DFT results

At the HSE06 on r²SCAN geometries level, an O atom (bonded to 1 In and 2 Ga; 3.90 Å from the defect) at interstitial H (charge -1; as a hydroxyl; nearest metals Ga at 2.4 Å, Zn at 2.5 Å, Zn at 2.5 Å, Zn at 2.7 Å and Ga at 2.7 Å) in In-Ga-Zn oxide (amorphous, 1:3:2 metal atomic ratio) (remark: such values missed their lab check; a learned potential made the glass; metals trap two of the electrons, and in HSE06 such forms are almost never as stable as charge +1; includes a lasting rearrangement of the glass) shows a quadrupole coupling C_Q of ¹⁷O of 6.08 MHz.

At the LAK on r²SCAN geometries level, an O atom (bonded to 3 In and 1 Zn; 3.29 Å from the defect) at interstitial H (charge +1; as a hydroxyl; nearest metals Zn at 2.6 Å, Ga at 2.6 Å, Zn at 2.7 Å, In at 2.8 Å and In at 3.2 Å) in amorphous InGaZnO4 (cooled at 3 K/ps) (remark: such values missed their lab check; a learned potential made the glass; includes a lasting rearrangement of the glass) shows a quadrupole coupling C_Q of ¹⁷O of 2.09 MHz.